DFT results

[DFT-PBE] molybdenum ditelluride (MoTe2), 2D sheet: computed largest eigenvalue gap in the neighborhood of the Fermi level = 1.055 eV, computed energy of the lowest unoccupied state relative to the highest occupied state = 1.055 eV
[DFT-PBE] HfZr3O8 in Amm2, neutral O vacancy (site 3 of 6), 24-atom cell: computed largest eigenvalue gap in the neighborhood of the Fermi level = 2.773 eV, computed energy of the lowest unoccupied state relative to the highest occupied state = 1.040 eV
[RPBE] GaN3Sc2 in P-3m1: computed largest eigenvalue gap in the neighborhood of the Fermi level = 0.848 eV, computed energy of the lowest unoccupied state relative to the highest occupied state = 0.848 eV
[hybrid DFT (HSE06)] Ge2HfN4 in Cc, C atom occupying a N lattice site (CN) (site 4 of 4), 1-in-16 replacement (remark: doubtful): computed largest eigenvalue gap in the neighborhood of the Fermi level = 1.460 eV